TaTiGe$_2$ in Amm2 by PBEsol → ΔE$_f$ -0.37 eV per atom
SiGe2P4 in P21/m by PBEsol → ΔE$_f$ 0.19 eV per atom
AlInMn$_4$C$_2$ in P-6m2 by PBE → ΔE$_f$ -0.08 eV per atom
HfGaAs$_2$F in P-6m2 by PBEsol → ΔE$_f$ -0.87 eV per atom
TaW$_7$ in P-4m2 by PBE → ΔE$_f$ 0.06 eV per atom
Al$_2$Ti$_8$C$_3$N$_3$ in P-3m1 by PW91 (remark: doubtful: it includes the strain energy of another functional's geometry) → ΔE$_f$ -1.19 eV per atom
Al$_3$InO$_6$ in R3 by PBE+D3(BJ) (remark: doubtful: it includes the strain energy of another functional's geometry) → ΔE$_f$ -2.65 eV per atom
SbAlO$_3$ in R-3c by PBE → ΔE$_f$ -1.95 eV per atom
Hf$_2$BaSrO$_6$ in P4/mmm by PBEsol (remark: doubtful) → ΔE$_f$ -3.46 eV per atom
TaTiN2 in Amm2 by MACE-MPA-0 (machine-learned potential) → ΔE$_f$ -1.28 eV per atom
NiCuIn in P3m1 by PBEsol → ΔE$_f$ -0.06 eV per atom
Ag2CuBi in Pmm2 by r2SCAN (remark: doubtful: it includes the strain energy of another functional's geometry) → ΔE$_f$ 0.18 eV per atom
Hf$_2$LaKO$_6$ in I-42m by PBEsol → ΔE$_f$ -3.29 eV per atom
Cu2SSe in P3m1 by WC → ΔE$_f$ -0.06 eV per atom
CdMgO$_2$ in P3m1 by r²SCAN+D4 → ΔE$_f$ -2.05 eV per atom
Cs5NaSe3 in P-62m by r2SCAN (remark: doubtful: it includes the strain energy of another functional's geometry) → ΔE$_f$ -1.15 eV per atom